{"formula": "Ti2Ba2Te5", "sg": "Pm", "xc": "r²SCAN", "average volume per atom [Å³/atom]": 34.5}